Simulation summary

- A-site-ordered spinel CuInCr4Se8: r²SCAN distance between the nearest copper and selenium atoms 2.46 Å, distance between the nearest chromium and selenium atoms 2.52 Å, distance between the nearest indium and selenium atoms 2.56 Å
- A-site-ordered perovskite SrCu3Fe4O12: r²SCAN+U distance between the nearest copper and oxygen atoms 1.85 Å, distance between the nearest iron and oxygen atoms 2.00 Å, distance between the nearest strontium and oxygen atoms 2.65 Å
- Bi5Cu4S10 in C2/m: r²SCAN distance between the nearest copper and sulfur atoms 2.28 Å, distance between the nearest bismuth and sulfur atoms 2.61 Å
- CuMnTeO6 in P4_2nm: r²SCAN distance between the nearest manganese and oxygen atoms 1.91 Å, distance between the nearest tellurium and oxygen atoms 1.93 Å, distance between the nearest copper and oxygen atoms 2.00 Å
- BiIn2S4 in P4/nnc: r²SCAN+rVV10 distance between the nearest indium and sulfur atoms 2.48 Å, distance between the nearest bismuth and sulfur atoms 2.83 Å
- Ti3TaS8 in R-3m: r²SCAN+rVV10 distance between the nearest titanium and sulfur atoms 2.42 Å, distance between the nearest tantalum and sulfur atoms 2.44 Å
- CoIn2SnO6 in R3: r²SCAN distance between the nearest tin and oxygen atoms 2.04 Å, distance between the nearest cobalt and oxygen atoms 2.06 Å, distance between the nearest indium and oxygen atoms 2.12 Å
- Ca2NiCu in R3m: r²SCAN+rVV10 distance between the nearest nickel and copper atoms 2.33 Å, distance between the nearest calcium and copper atoms 2.97 Å, distance between the nearest calcium and nickel atoms 2.97 Å
- Cu3Ta7O19 in P6_3/m: r²SCAN distance between the nearest copper and oxygen atoms 1.87 Å, distance between the nearest tantalum and oxygen atoms 1.90 Å
- PuPt5 in P6/mmm: r²SCAN minimum Pt–Pt interatomic distance 2.68 Å, distance between the nearest plutonium and platinum atoms 3.09 Å
- Sc2SiS in Cmcm: r²SCAN minimum Si–Si interatomic distance 2.50 Å, distance between the nearest scandium and sulfur atoms 2.55 Å
- SrFe2OSe2 in Pmmn: r²SCAN distance between the nearest iron and oxygen atoms 1.88 Å, distance between the nearest iron and selenium atoms 2.42 Å, distance between the nearest strontium and oxygen atoms 2.51 Å